DFT results

otherwise saturated H/Si(110) surface, reaction GeH3SiH3(g) → GeH3* + SiH3* (dissociative adsorption) at two bonded surface atoms (bare Si and bare Si), cell area 1.25 nm² | RPBE//r2SCAN+rVV10 (remark: r2SCAN+rVV10 missed its lab check on barriers; a lower path may exist) | activation barrier (from the adsorbed state) 0.70 eV | transition-state energy (relative to the separated reactants) 0.84 eV | reverse barrier 2.33 eV | overall barrier (largest rise from any state to a later one) 0.84 eV
methylated amorphous SiO2 with 2.8 Si-CH3/nm² and 1.4 OH/nm² (model of SiOCH), reaction O-H* + Hf(MeCp)2Me2 → O-Hf(MeCp)Me2* + MeCpH (Hf(MeCp)2Me2 = dimethylbis(methylcyclopentadienyl)hafnium), surface cell area 1.45 nm² | ωB97M-V//r2SCAN+rVV10 (remark: r2SCAN+rVV10 missed its lab check on barriers; one patch of a glass that a learned potential made; the slab may have a lower form) | activation barrier (from the adsorbed state) 1.44 eV | transition-state energy (relative to the separated reactants) 0.55 eV